DFT results

A substrate-free layer, 3.95 nm thick, parallel to the (110) plane of OsSi (osmium monosilicide) (Pm-3m) (19 atomic layers, 300 K, current along [1-10]) was studied in PBEsol + non-self-consistent spin-orbit coupling on rescaled r2SCAN geometries (remark: not checked against measurements), where its ballistic conductance per width G/W at -0.2 eV relative to the Fermi level equals 19.0 G₀/nm, its ballistic conductance per width G/W at -0.1 eV relative to the Fermi level equals 16.7 G₀/nm, its ballistic conductance per width G/W at +0.1 eV relative to the Fermi level equals 14.4 G₀/nm and its ballistic conductance per width G/W at +0.2 eV relative to the Fermi level equals 15.2 G₀/nm.